Calculated properties

Crystal; System; Method; Remark; Initial-state Pt 4f binding-energy shift (relative to the mean line inside the electrode) [eV]
amorphous SiO2 sandwiched between two Pt(111) electrodes; model's only Pt atom bonded to nine Pt and one O in the electrode in a stack; PBEsol on r2SCAN geometries; "atoms' shifts narrowly missed their lab check; one small model of the interface; the stack has a lower, rebuilt form"; 0.19
amorphous HfO2 sandwiched between two Pt(111) electrodes; model's only Pt atom bonded to eight Pt in the electrode in a stack; PBEsol on r2SCAN geometries; "atoms' shifts narrowly missed their lab check; one small model of the interface; the stack has a lower, rebuilt form"; -0.36